DFT results

| crystal | space group | functional | result |
|---|---|---|---|
| ZnFeO5As | P2_12_12_1, orthorhombic | r²SCAN+U | principal component of the electric field gradient at the zinc site -12.3 ×10²¹ V/m²; asymmetry parameter of the electric field gradient at Zn 0.47; unsigned quadrupole coupling constant (QCC) of Zn 36.2 MHz; highest nuclear quadrupole resonance frequency of zinc 10.5 MHz; principal component of the electric field gradient at the iron site -12.8 ×10²¹ V/m²; asymmetry parameter of the electric field gradient at Fe 0.09 |
| Rh5ZnGa4 | P4/mmm | r2SCAN | absorption cross section per particle volume (C_abs/V) for a small sphere immersed in water, 400 to 700 nm 15 μm²/μm³; absorption cross section per particle volume (C_abs/V) for a small sphere immersed in water, 700 to 1350 nm 6.5 μm²/μm³ |
| NiSnCl6 | P-31c | r²SCAN+U+rVV10 | number of electrons in occupied 3d states per Ni atom 8.3; occupied Ni 3d band center relative to the valence band maximum -2.82 eV; number of electrons in occupied 5s states per Sn atom 1.1; occupied Sn 5s band center relative to the valence band maximum -7.92 eV; number of electrons in occupied 5p states per Sn atom 1.8; number of electrons in occupied 3p states per Cl atom 5.4 |
| Zn4Y3Ca | P4/mmm, tetragonal | r2SCAN | elastic constant C11 116 GPa; elastic constant C12 16.5 GPa; elastic constant C13 40.4 GPa; elastic constant C33 93.3 GPa; elastic constant C44 47.5 GPa; elastic constant C66 27.0 GPa |